Calculations on the reaction RuO3(OH)* → RuO4* + H* on Ru(0001) with r2SCAN+rVV10//rev-vdW-DF2 (remark: the same calculation in rev-vdW-DF2 missed its lab check) yield an intrinsic activation energy of the surface step, from the adsorbed reactant of 1.01 eV.
Calculations on SiCl<sub>3</sub>OH(ads) → SiCl<sub>3</sub>(ads) + OH(ads) on Si-terminated t-MoSi<sub>2</sub>(112) with RPBE//rev-vdW-DF2 (remark: the reactant is unbound in this method, so this means little) yield an intrinsic activation energy of the surface step, from the adsorbed reactant of 1.06 eV.
Calculations on the TiSi<sub>2</sub>(131) surface step SiH<sub>2</sub>Cl<sub>2</sub>(ad) → SiHCl<sub>2</sub>(ad) + H(ad) (Strukturbericht C54, Si/Ti-terminated, cell edges a < b < c) with RPBE//rev-vdW-DF2 (remark: it probably has a faster way to split) yield an intrinsic activation energy of the surface step, from the adsorbed reactant of 0.00 eV and a transition-state level on the energy profile, with the gas-phase reactant as zero of -0.66 eV.
With rev-vdW-DF2, we obtain for the dissociation of adsorbed SiHCl into adsorbed SiCl and H on the Co/Si-terminated CoSi<sub>2</sub>(110) surface (remark: this method missed its lab check) an intrinsic activation energy of the surface step, from the adsorbed reactant of 0.03 eV.
With optB88-vdW//rev-vdW-DF2, we obtain for the reaction HiPr-amd* → iPr-amd* + H* on Al-terminated θ-CuAl2(001) (HiPr-amd: N,N'-diisopropylacetamidine, iPr-amd: N,N'-diisopropylacetamidinate) (remark: the same calculation in rev-vdW-DF2 missed its lab check) an intrinsic activation energy of the surface step, from the adsorbed reactant of 1.14 eV and a transition-state level on the energy profile, with the gas-phase reactant as zero of -0.87 eV.
With rev-vdW-DF2, we obtain for MoF<sub>3</sub>(ads) → MoF<sub>2</sub>(ads) + F(ads) on the Mo(111) surface (remark: this method missed its lab check) an intrinsic activation energy of the surface step, from the adsorbed reactant of 0.18 eV.
Calculations on Ta(CH<sub>3</sub>O)<sub>3</sub>(NH<sub>3</sub>)* → Ta(CH<sub>3</sub>O)<sub>2</sub>(NH<sub>3</sub>)* + CH<sub>3</sub>O* on the N-terminated ε-TaN(10-11) surface with RPBE//rev-vdW-DF2 yield an intrinsic activation energy of the surface step, from the adsorbed reactant of 0.03 eV.
Calculations on the reaction CHCHCHCHC* → CHCHCH* + CHC* on Al/Ir-terminated IrAl(110) with optB88-vdW//rev-vdW-DF2 (remark: the same calculation in rev-vdW-DF2 missed its lab check) yield an intrinsic activation energy of the surface step, from the adsorbed reactant of 0.97 eV.